Computed values

DFT-LDA run on rhombohedral Bi in R-3m, +1.6% biaxial strain in the (11-20) plane (remark: without LO-TO splitting) finished: highest optical phonon frequency at Γ = 99 cm⁻¹ [measured: unstrained Bi (rhombohedral, R-3m): highest zone-centre phonon 90 cm⁻¹ (single crystal, 300 K, Raman scattering)]
r2SCAN meta-GGA run on tetragonal Ge3 Nb4 Ni4 Si1 in I4mm (remark: without LO-TO splitting) finished: highest optical phonon frequency at Γ = 398 cm⁻¹
r2SCAN meta-GGA run on rhombohedral Au1 C4 K3 N4 in R3c (remark: without LO-TO splitting) finished: highest optical phonon frequency at Γ = 2144 cm⁻¹
PET-OMAD-S (machine-learned potential) run on tetragonal Hg1 Mg1 S2 in P-4m2, uniaxially strained by -3% along [100] (remark: without LO-TO splitting) finished: highest optical phonon frequency at Γ = 348 cm⁻¹
vdW-DF3-opt2 run on orthorhombic Br2 Cl2 Cs2 Pt1 in Pmm2 (remark: without LO-TO splitting) finished: highest optical phonon frequency at Γ = 298 cm⁻¹
HSE06 hybrid DFT run on cubic Mo3 Nb1 in Fm-3m (remark: without LO-TO splitting) finished: highest optical phonon frequency at Γ = 261 cm⁻¹
MACE-MPA-0 (machine-learned potential) run on tetragonal Sn1 Te5 Zn4 in I4/mmm (remark: without LO-TO splitting) finished: highest optical phonon frequency at Γ = 127 cm⁻¹
r2SCAN meta-GGA run on InTe in Fm-3m, -1.2% biaxial strain in the (111) plane (remark: without LO-TO splitting) finished: highest optical phonon frequency at Γ = 86 cm⁻¹
DFT (PBEsol) run on Sn2GeSi2 in R-3m (remark: without LO-TO splitting) finished: highest optical phonon frequency at Γ = 392 cm⁻¹
r2SCAN meta-GGA run on monoclinic Pb4 S2 Sn1 Te3 in Cm (remark: without LO-TO splitting) finished: highest optical phonon frequency at Γ = 226 cm⁻¹
MACE-MPA-0 (machine-learned potential) run on cubic Cu1 Ga1 Pd1 Zn1 in F-43m (remark: without LO-TO splitting) finished: highest optical phonon frequency at Γ = 162 cm⁻¹
DFT (PBEsol) run on rhombohedral Mg1 Te1 in R3m, biaxially strained by +1% in the (0001) plane (remark: without LO-TO splitting) finished: highest optical phonon frequency at Γ = 265 cm⁻¹